Calculated properties

Compound	Symmetry	Case	Functional	Remark	Result
O vacancy with 2 neighbouring La substituted for 2 Hf, in the near-interface region of the monoclinic HfO2(001)/amorphous SiO2 stack	-	0.2 Å inside the m-HfO2 layer, measured from interface 1	DFT (r2SCAN)	one site in one model; shallow levels aren't counted; the defect moves or rebonds away from this site	stable charge q for E_F at the VBM of monoclinic HfO2 0.00 e; most stable charge state with the Fermi level at the conduction-band minimum of monoclinic HfO2 -2 e
(Zn, Zr)-codoped w-GaN with Zn on 8.33% and Zr on 8.33% of cation sites	-	(0001) film, biaxial strain ε = 0%, one Ga40Zn4Zr4N48 quasirandom cell, lowest-lying unconstrained +P to −P path found, 48 f.u.	r²SCAN+rVV10	not checked against measurements	ferroelectric switching barrier 103.4 meV per formula unit
gaseous SnMe(SiH3)	-	name: methyl(silyl)tin	binary-encounter-Bethe (BEB) theory on G0W0 levels//ωB97X-D3(BJ)	not checked against measurements	energy of the electron-impact ionisation cross-section maximum 54 eV
wurtzite BeO	P63mc, No. 186	substitutional B impurity at the Be site (BBe), μ_tot(q = -1) = 0 μB, μ_tot(q = -2) = 1 μB	HISS	it has rearranged away from the named sites; one charge is never the lowest (negative U); one vibration describes it poorly; such barriers missed their lab check, and real ones can be far lower	classical electron trapping barrier from configuration-coordinate potential energy curves, defect charge -1 before capture 0.59 eV
zinc-blende GaP	-	N-vacancy pair (NP–VP), charge 0, spin 1/2, about C1 symmetry, nucleus: Ga with 3 P at 2.38 to 2.48 Å, 3.94 Å from the atom with the most spin	DD-PBE0 on HSE06 geometries	this charge is never the stable one; the isotropic part lacks core polarization	⁶⁹Ga isotropic hyperfine coupling 479 MHz; axial hyperfine coupling constant b of ⁶⁹Ga (with A∥ = a + 2b) 13.0 MHz
reaction Ni(iPr-amd)2* + H* → Ni(iPr-amd)* + HiPr-amd* on Al-terminated NiAl(100)	-	HiPr-amd: N,N'-diisopropylacetamidine, iPr-amd: N,N'-diisopropylacetamidinate	harmonic transition-state theory on rev-vdW-DF2	this method missed its lab check on barriers; an adsorbed state has a lower form, perhaps behind a barrier; the path may rise further; a lower minimum lies just before the saddle; only an estimate, as no saddle converged	log10 k_fwd (s⁻¹ per site, unit coverages) at 200 °C 13.0; log10 k_fwd (s⁻¹ per site, unit coverages) at 300 °C 13.1; log10 k_fwd (s⁻¹ per site, unit coverages) at 400 °C 13.1
reaction Ru(hfac)2(CO)2* + O* → Ru(hfac)2(CO)* + CO2* on Ru(0001)	-	hfac: hexafluoroacetylacetonate	rev-vdW-DF2	a lower path, on which other bonds change too, may exist	Ru-C separation at the saddle point for the dissociating bond 2.14 Å; C···O distance in the TS geometry (bond making) 1.66 Å; rigid-slab imaginary frequency at the first-order saddle point, given as a positive number 380 cm⁻¹; net Bader charge of the adsorbate at the transition state -2.10 e; zero-point energy correction to the forward activation energy 0.02 eV
near-interface Si dangling bond (back bonds: 2 Si, 1 O) in Al2O3 on Si(001)	-	0.6 Å into the Si from interface 2, the lower (001) face of Si against Al2O3, total charge 0, reaction: Si• + HCl → Si-Cl + H	HISS	one path at one site in one model; the released atom ends up bonded, not free; an end point may not be fully relaxed; more than one step, with one saddle converged; not checked against measurements	transition-state energy relative to the isolated neutral dangling bond and gas-phase HCl 1.01 eV
monoclinic (P21/c) HfO2 with Al on 12.5% of the cation sites and W on 6.25% of the cation sites	-	stress-free, one quasi-random Hf26Al4W2O64 cell	DFT (PBEsol)	-	mean static relative permittivity at constant strain 19.8; lowest eigenvalue of the clamped static dielectric tensor 15.5; intermediate principal component of the static permittivity tensor (clamped) 19.8; largest principal low-frequency dielectric constant, clamped (fixed strain) 24.0
amorphous Ga-Zn oxide (Ga:Zn = 1:1)	-	Ga atom (bonded to 4 O; 3.26 Å from the defect) at an O vacancy (charge 0; the missing O was bonded to 4 Zn; nearest metals Zn at 1.8 Å, Zn at 1.8 Å, Zn at 1.9 Å, Zn at 3.0 Å and Ga at 3.3 Å)	DFT (r2SCAN)	not checked against measurements; a learned potential made the glass; with the core hole its sign may differ	initial-state gallium 1s core-electron binding energy minus its mean value in the film without defects -0.01 eV; initial-state gallium 1s core-electron binding energy minus that of the same atom without the defect -0.02 eV
cubic C	Fd-3m, No. 227	Zn at a substitutional site (ZnC), charge -1, spin 1/2, about C3v symmetry, nucleus: C with 4 C at 1.53 to 1.54 Å, 3.73 Å from the atom with the most spin, mean of 3 alike	PBEsol on HSE06 geometries	a mean over unlike nuclei or directions	¹³C Fermi contact term a 4.20 MHz; b(¹³C) (where A∥ = a + 2b) 1.08 MHz; atomic spin population (Voronoi partitioning) 0.007 electrons
sphalerite-type CdTe	-	substitutional Sb impurity at the Te site (SbTe)	hybrid DFT (HSE06)	not checked against measurements	zero-phonon line for electron capture in charge state 0 1.16 eV; E_rel (e⁻ capture at q = 0) 0.26 eV; avg. phonon energy (e⁻ capture at q = 0) 16 meV; lower limit of the Huang-Rhys parameter for electron capture at q = 0 16.0; classical electron capture barrier ΔE_b (initial charge 0) 0.79 eV; E_em (radiative e⁻ capture, initial charge 0) 0.90 eV
amorphous indium gallium zinc oxide with an atomic ratio of In:Ga:Zn = 2:1:3	-	O atom (bonded to 3 In; 3.85 Å from the defect) at interstitial H (charge +1; as a hydroxyl; nearest metals In at 2.6 Å, Ga at 2.6 Å, In at 2.7 Å, In at 3.1 Å and In at 3.2 Å)	DFT (r2SCAN)	such values missed their lab check; a learned potential made the glass; includes a lasting rearrangement of the glass	¹⁷O quadrupole coupling C_Q (eQV_zz/h) 5.61 MHz; asymmetry parameter η of the electric field gradient tensor 0.29
heavily doped BP (F-43m) with 1.56% substitution of B by C ([C] = 6.7×10²⁰ cm⁻³)	-	neutral dopants in a periodic supercell, undoped r2SCAN lattice parameters, without SOC	HSE06 on r²SCAN geometries	not checked against measurements; the Fermi level is uncertain	electron Fermi energy referenced to the conduction band edge 0.154 eV
an O vacancy near the interface of amorphous La2O3 on amorphous HfO2	-	3.5 Å into the amorphous La2O3 from interface 1, at a site bonded to 4 La	HISS	one site in one model; a metastable level in HSE06; the glass itself may hold the carrier; includes a wider rearrangement of the stack; not converged with the cell's size; the same calculation in HSE06 missed its lab check	+1/0 CTL referenced to the VBM of amorphous La2O3 4.48 eV; 0/-1 CTL referenced to the VBM of amorphous La2O3 5.16 eV; -1/-2 CTL referenced to the VBM of amorphous La2O3 4.88 eV
aqueous [Ti(C3H2O4)2(OH)(H2O)]⁻	-	octahedral, singlet, ligand bound by 4 carboxyl O; ligand, in any protonation state: malonate	ωB97M-V/SMD//B3LYP-D4 with no outer waters	-	highest occupied orbital eigenvalue ε_H -10.165 eV; E(LUMO) (may correspond to a diffuse state) -0.294 eV; solvation energy ΔE_solv in implicit solvent -306.4 kJ mol⁻¹; dipole moment about the center of mass 12.96 D